Calculated properties

According to PBEsol on rescaled r²SCAN geometries, a freestanding 3.1-nm-thick (111)-oriented thin film of copper (Cu) [Fm3̄m] (15 layers of atoms, upper face decorated with ordered hydrogen adatoms (9 nm⁻²), J ∥ [101̄], T = 300 K) (remark: not checked against measurements) has a ballistic conductance per width of 33.0 G₀/nm, a ballistic conductance per cross-sectional area of 0.828 ×10¹⁵ S/m², a ratio to the bulk's ballistic conductance per area of 0.700, a ratio to the bulk's conductivity (at the same constant relaxation time) of 0.531 and a ratio to the clean film's ballistic conductance (along the same crystal direction) of 0.705.

According to RPBE on rescaled PBEsol geometries, a freestanding 1.84-nm-thick (100)-oriented thin film of cobalt aluminide (CoAl) [Pm3̄m] (13-atomic-layer slab, Al termination on both surfaces, 300 K, current ∥ [010]) (remark: not checked against measurements) has a ballistic conductance per width (Fermi level shifted by -0.2 eV) of 12.6 G₀/nm, a ballistic conductance per width (Fermi level shifted by -0.1 eV) of 12.3 G₀/nm, a ballistic conductance per width (Fermi level shifted by +0.1 eV) of 14.5 G₀/nm and a ballistic conductance per width (Fermi level shifted by +0.2 eV) of 18.3 G₀/nm.

According to PBEsol on rescaled r²SCAN geometries, a free-standing 1.75 nm thick (110) film of Rh [Fm-3m] (13 atomic layers, 300 K, current along [001]) (remark: not checked against measurements; functionals differ widely on its moments) has a ballistic conductance per width (Fermi level shifted by -0.2 eV) of 30.9 G₀/nm, a ballistic conductance per width (Fermi level shifted by -0.1 eV) of 32.3 G₀/nm, a ballistic conductance per width (Fermi level shifted by +0.1 eV) of 34.6 G₀/nm and a ballistic conductance per width (Fermi level shifted by +0.2 eV) of 39.5 G₀/nm.

At the r2SCAN meta-GGA level, a freestanding 0.39-nm-thick (100)-oriented thin film of iridium (Ir) [Fm3̄m] (2-monolayer film, J ∥ [011], 300 K) (remark: not checked against measurements; the relaxation wasn't fully converged; magnetic here, unlike the bulk, perhaps spuriously; functionals differ widely on its moments) shows a ballistic conductance per width of 10.1 G₀/nm, a ballistic conductance per cross-sectional area of 2.04 ×10¹⁵ S/m², a ratio to the bulk's ballistic conductance per area of 1.02, a ratio to the bulk's conductivity (at the same constant relaxation time) of 0.752 and a share of the ballistic conductance in the majority spin channel of 42 %.

At the PBEsol on rescaled r²SCAN geometries level, a freestanding 1.21-nm-thick (110)-oriented thin film of nickel monoaluminide (NiAl) [Pm3̄m] (6-monolayer film, J ∥ [11̄0], 300 K) (remark: not checked against measurements) shows a ballistic conductance per width (Fermi level shifted by -0.2 eV) of 15.9 G₀/nm, a ballistic conductance per width (Fermi level shifted by -0.1 eV) of 14.7 G₀/nm, a ballistic conductance per width (Fermi level shifted by +0.1 eV) of 14.2 G₀/nm and a ballistic conductance per width (Fermi level shifted by +0.2 eV) of 14.5 G₀/nm.

At the RPBE on rescaled r²SCAN geometries level, a freestanding 1.12-nm-thick (111)-oriented thin film of IrAl [Pm3̄m] (13-atomic-layer slab, Al termination on both surfaces, 300 K, current ∥ [101̄]) (remark: not checked against measurements) shows a ballistic conductance per width of 7.45 G₀/nm, a ballistic conductance per cross-sectional area of 0.508 ×10¹⁵ S/m², a ratio to the bulk's ballistic conductance per area of 1.58 and a ratio to the bulk's conductivity (at the same constant relaxation time) of 1.18.

At the r2SCAN meta-GGA level, a freestanding 1.12-nm-thick (110)-oriented thin film of molybdenum (Mo) [Im3̄m] (5 layers of atoms, upper face decorated with ordered hydrogen adatoms (7.1 nm⁻²), J ∥ [001], T = 300 K) (remark: not checked against measurements) shows a ballistic conductance per width (Fermi level shifted by -0.2 eV) of 16.0 G₀/nm, a ballistic conductance per width (Fermi level shifted by -0.1 eV) of 15.6 G₀/nm, a ballistic conductance per width (Fermi level shifted by +0.1 eV) of 17.0 G₀/nm and a ballistic conductance per width (Fermi level shifted by +0.2 eV) of 18.6 G₀/nm.

At the DFT (PBEsol) level, a free-standing 1.2 nm thick (111) film of Co [Fm-3m] (6 atomic layers, 300 K, current along [10-1]) (remark: not checked against measurements) shows a ballistic conductance per width of 19.5 G₀/nm, a ballistic conductance per cross-sectional area of 1.26 ×10¹⁵ S/m², a ratio to the bulk's ballistic conductance per area of 0.756, a ratio to the bulk's conductivity (at the same constant relaxation time) of 0.826 and a share of the ballistic conductance in the majority spin channel of 42 %.

At the PBEsol on rescaled r²SCAN geometries level, a freestanding 0.83-nm-thick (100)-oriented thin film of iridium monosilicide (IrSi) [Pnma] (9 atomic layers thick, terminated on each side by Si 1.00 Å above the next Ir plane before relaxation, current in the [001] direction at 300 K) (remark: not checked against measurements) shows a ballistic conductance per width (Fermi level shifted by -0.2 eV) of 7.41 G₀/nm, a ballistic conductance per width (Fermi level shifted by -0.1 eV) of 6.44 G₀/nm, a ballistic conductance per width (Fermi level shifted by +0.1 eV) of 6.53 G₀/nm and a ballistic conductance per width (Fermi level shifted by +0.2 eV) of 6.42 G₀/nm.

At the r2SCAN meta-GGA level, a freestanding 0.67-nm-thick (010)-oriented thin film of nickel monosilicide (NiSi) [Pnma] (4 layers of atoms, upper face decorated with ordered fluorine adatoms (3.5 nm⁻²), J ∥ [100], T = 300 K) (remark: not checked against measurements) shows a ballistic conductance per width of 4.50 G₀/nm, a ballistic conductance per cross-sectional area of 0.522 ×10¹⁵ S/m², a ratio to the bulk's ballistic conductance per area of 0.807, a ratio to the bulk's conductivity (at the same constant relaxation time) of 0.480 and a ratio to the clean film's ballistic conductance (along the same crystal direction) of 0.766.

At the r2SCAN meta-GGA level, a free-standing 1.13 nm thick (110) film of MoSi2 [I4/mmm] (5 atomic layers, with 5.6 O atoms/nm² adsorbed in an ordered layer on the top face, 300 K, current along [1-1-1]) (remark: not checked against measurements) shows a ballistic conductance per width (Fermi level shifted by -0.2 eV) of 3.22 G₀/nm, a ballistic conductance per width (Fermi level shifted by -0.1 eV) of 2.81 G₀/nm, a ballistic conductance per width (Fermi level shifted by +0.1 eV) of 5.04 G₀/nm and a ballistic conductance per width (Fermi level shifted by +0.2 eV) of 5.53 G₀/nm.

At the RPBE on rescaled r²SCAN geometries level, a freestanding 3.07-nm-thick (111)-oriented thin film of scandium trialuminide (Al₃Sc) [Pm3̄m] (13 layers of atoms, upper face decorated with ordered hydrogen adatoms (3.5 nm⁻²), J ∥ [12̄1], T = 300 K) (remark: not checked against measurements) shows a ballistic conductance per width (Fermi level shifted by -0.2 eV) of 15.1 G₀/nm, a ballistic conductance per width (Fermi level shifted by -0.1 eV) of 13.6 G₀/nm, a ballistic conductance per width (Fermi level shifted by +0.1 eV) of 14.6 G₀/nm and a ballistic conductance per width (Fermi level shifted by +0.2 eV) of 13.8 G₀/nm.

According to PBEsol on rescaled r²SCAN geometries, a freestanding 1.04-nm-thick (100)-oriented thin film of ruthenium aluminide (RuAl) [Pm3̄m] (7-atomic-layer slab, Al termination on both surfaces, 300 K, current ∥ [011]) (remark: not checked against measurements) has a ballistic conductance per width (Fermi level shifted by -0.2 eV) of 14.4 G₀/nm, a ballistic conductance per width (Fermi level shifted by -0.1 eV) of 13.0 G₀/nm, a ballistic conductance per width (Fermi level shifted by +0.1 eV) of 8.62 G₀/nm and a ballistic conductance per width (Fermi level shifted by +0.2 eV) of 8.12 G₀/nm.

At the RPBE on rescaled r²SCAN geometries level, a freestanding 1.75-nm-thick (0001)-oriented thin film of molybdenum phosphide (MoP) [P6̄m2] (11-atomic-layer slab, Mo termination on both surfaces, 300 K, current ∥ [11̄00]) (remark: not checked against measurements) shows a ballistic conductance per width (Fermi level shifted by -0.2 eV) of 15.2 G₀/nm, a ballistic conductance per width (Fermi level shifted by -0.1 eV) of 14.0 G₀/nm, a ballistic conductance per width (Fermi level shifted by +0.1 eV) of 12.5 G₀/nm and a ballistic conductance per width (Fermi level shifted by +0.2 eV) of 13.0 G₀/nm.

According to RPBE on rescaled r²SCAN geometries, a free-standing 1.84 nm thick (111) film of CoSi2 [Fm-3m] (18 atomic layers, both faces Si-terminated and cut 0.77 Å above the next Co layer, 300 K, current along [1-21]) (remark: not checked against measurements) has a ballistic conductance per width (Fermi level shifted by -0.2 eV) of 19.1 G₀/nm, a ballistic conductance per width (Fermi level shifted by -0.1 eV) of 19.4 G₀/nm, a ballistic conductance per width (Fermi level shifted by +0.1 eV) of 17.7 G₀/nm and a ballistic conductance per width (Fermi level shifted by +0.2 eV) of 14.8 G₀/nm.

According to PBEsol on rescaled r²SCAN geometries, a freestanding 0.7-nm-thick (101̄0)-oriented thin film of ruthenium metal (Ru) [P6₃/mmc] (6-layer slab, Ru-terminated on both sides with an as-cut outer interlayer spacing of 0.78 Å, ordered H adlayer on the top surface at 8.7 atoms/nm², transport along [0001] at 300 K) (remark: not checked against measurements; functionals differ widely on its moments) has a ballistic conductance per width (Fermi level shifted by -0.2 eV) of 10.5 G₀/nm, a ballistic conductance per width (Fermi level shifted by -0.1 eV) of 10.2 G₀/nm, a ballistic conductance per width (Fermi level shifted by +0.1 eV) of 9.82 G₀/nm and a ballistic conductance per width (Fermi level shifted by +0.2 eV) of 10.6 G₀/nm.